| Formula | Symmetry | Case | Functional | Remark | Result |
|---|---|---|---|---|---|
| oxidative addition reaction IrCl3 + CH4 → IrH(CH3)Cl3 in the gas phase | - | - | transition-state theory with Eckart tunneling on CCSD(T)//ωB97X-D3(BJ) | the same calculation in ωB97M-V missed its lab check on rates; part of the path wasn't followed, so the barrier may be higher; needs a change of spin, so may be far slower; may be far slower at low pressure; strong spin-orbit coupling is left out; its basis overbinds saddles with such heavy atoms, so the barrier is probably too low | log10 k (k in cm³ molecule⁻¹ s⁻¹, 100 °C, triplet path, high-pressure limit) -17.3; log10 k (k in cm³ molecule⁻¹ s⁻¹, 200 °C, triplet path, high-pressure limit) -16.3; log10 k (k in cm³ molecule⁻¹ s⁻¹, 300 °C, triplet path, high-pressure limit) -15.6; log10 k (k in cm³ molecule⁻¹ s⁻¹, 400 °C, triplet path, high-pressure limit) -15.1 |
| CH3 adsorbed on Ru(10-15) with a precoverage of 5.9 C2H5 nm⁻² | - | slab cell with a surface area of 1.35 nm² | RPBE//rev-vdW-DF2 | the same calculation in rev-vdW-DF2 missed its lab check on clean surfaces; the layer rearranges into a higher form than its reference, and a lower one may exist; the layer has a lower arrangement that the search missed; the search may have missed a lower arrangement of the layer | adsorption energy (negative values indicate binding) -0.59 eV; adsorption energy difference from the bare surface (positive if weaker) 1.52 eV |
| amorphous multicomponent oxide with In, Ga and Zn cations in a mole ratio of 1:4:1 | - | In atom (bonded to 5 O; 3.87 Å from the defect) at interstitial H (charge +1; as a hydroxyl; nearest metals Ga at 2.4 Å, Zn at 2.5 Å, Ga at 3.1 Å, Ga at 3.2 Å and Ga at 3.3 Å) | HSE06 on r2SCAN geometries | such values missed their lab check, which had only other elements; a learned potential made the glass; includes a lasting rearrangement of the glass | ¹¹⁵In NQCC (C_Q) 266 MHz |
| [MoO(H2PO4)(OH)2(H2O)2] (solvent: water) | - | distorted octahedral, doublet, ligand bound by 1 phosphoryl O, protonated at phosphoryl O ×2; ligand, in any protonation state: phosphate | ωB97M-V/SMD//B3LYP-D4 with no outer waters | - | highest occupied molecular orbital (HOMO) energy -9.204 eV; energy of the lowest unoccupied molecular orbital (which may be diffuse) -0.253 eV; continuum solvation energy -206.5 kJ/mol; dipole moment μ 15.94 D |
| amorphous multicomponent oxide with In, Ga and Zn cations in a mole ratio of 2:3:1 | - | H that isn't a hydroxyl's at an O vacancy holding one H (charge 0; with one electron trapped on metals) | r2SCAN | not checked against measurements; a learned potential made the glass; such forms are almost never the stable ones; some sites may ionize in a larger cell; some sites aren't minima in HSE06; some sites have a separate and much higher structure than the next lower charge's | a_iso(¹H), mean of 8 sites with 1 In and 1 Ga bonded 68 MHz; a_iso(¹H), mean of 3 sites with 1 In and 1 Zn bonded 118 MHz |
| BN | F-43m | Mn on B's site, charge +1, spin 1/2, about D2d symmetry, nucleus: B with 4 N at 1.54 to 1.57 Å, 2.61 Å from the atom with the most spin, mean of 4 alike | HSE06 | - | ¹¹B quadrupolar coupling constant CQ 0.53 MHz; η_EFG 0.69; net unpaired spin inside the atomic Voronoi polyhedron 0.011 electrons; l = 0 projected spin population in the atom's PAW sphere 0.003 electrons; p-projected spin magnetization within the atom's PAW sphere 0.008 electrons |
| the reaction Si2H6* → SiH3SiH2* + H* on Si-terminated NbSi2(10-12) precovered with 7.8 CH3 per nm² | - | 1.53 nm² cell | harmonic transition-state theory on optB88-vdW//rev-vdW-DF2 | the same calculation in rev-vdW-DF2 missed its lab check on clean surfaces' barriers; the surface itself rearranges; the layer rearranges into a higher form than its reference, and a lower one may exist; may include a further rebuilding of the surface; only an estimate, as no saddle converged | log10(k_rev/s⁻¹) at 300 °C, per site at unit coverages 5.7 |
| Ti-doped 2H-WSe2 (P63/mmc, 12.5% of W sites substituted, 2.0×10²¹ cm⁻³) | - | layered crystal in bulk form, neutral dopant superlattice, r2SCAN+rVV10 cell parameters of the undoped host, SOC excluded | HSE06 on r2SCAN+rVV10 geometries | not checked against measurements; the valence band edge is ill-defined | dopant-induced energy shift of the lowest-lying state split from the valence-band edge -0.626 eV; share of the valence-band-edge spectral weight in the lowest split level 20 %; energy of the second-lowest VBM-derived level in the doped crystal relative to the undoped VBM 0.534 eV; spectral weight (SW) of the second lowest of the levels split from the top of the valence band 77 % |
| Ti2AlC | P6_3/mmc | point defect Rh_Al | optB86b-vdW on r2SCAN geometries | not checked against measurements | defect formation energy of dissolved Rh, chemical potentials fixed by bulk Rh and bulk Al 0.65 eV |
| SiH3(NMe2) adsorbed on Ge(100)-(2×1), with one SH and one H on each dimer, and every SH on the same side of the row | - | coverage 0.78 × 10¹⁴ cm⁻², molecular state | rev-vdW-DF2//r2SCAN+rVV10 | not checked against measurements; at best metastable, as a reacted form is lower in r2SCAN+rVV10 | E_ads (negative for stable adsorption) -0.38 eV |
| quartz (silica) | P3_221 | v_O–Mg_Si pair, total spin moment of 0 μB in the +2 charge state and 1 μB in the +1 charge state, with a metastable structure in the +1 charge state | DD-r2SCAN | it has rearranged away from the named sites; an unsure charge correction | E(2+/+) - E_VBM 3.18 eV; E_CBM - E(2+/+) 7.40 eV |
| monoclinic hafnium oxide | P2_1/c | v_O–Sr_Hf pair, charge +1, spin 1/2, on the O site with 3 Hf at a mean 2.08 Å, about C1 symmetry, nucleus: Sr with 7 O at 2.29 to 3.08 Å, part of the defect, 2.34 Å from the atom with the most spin | HSE06 | this charge is never the stable one; the isotropic part lacks core polarization | isotropic HFC of ⁸⁷Sr -8.91 MHz; axial hyperfine constant b(⁸⁷Sr) (with A∥ = a + 2b) -4.10 MHz |